First-principles data

Compound; Symmetry; System; Functional; Remark; Binding energy (positive if they attract) [eV]
Ru; P6_3/mmc, No. 194; pair of substitutional titanium (replacing ruthenium) and interstitial hydrogen atoms, cell with 96 lattice sites, defect–defect distance 3.29 Å, 3 bridging host atoms, H 6-fold coordinated to Ru; r²SCAN; not checked against measurements; 0.054